Pb3CdTe4 (C2/m, no. 12), (100) surface, thickness t = 14.6 Å
functional: HSE06@PBE
electron affinity: 3.2 eV